* MnRh2Ga (Fm-3m), -0.75% uniaxial strain along [001]: LDA+SOC average DOS within approximately ±0.2 eV of the Fermi level 0.614 states/eV per atom, largest local magnetic moment (spin contribution) 3.280 Bohr magnetons, maximum absolute site-resolved orbital moment m_orb 0.037 Bohr magnetons
* hexagonal TiAgZn (P-6m2): LAK average DOS within approximately ±0.2 eV of the Fermi level 0.722 states/eV per atom, Fermi-surface average of vF 3.300 10⁵ m/s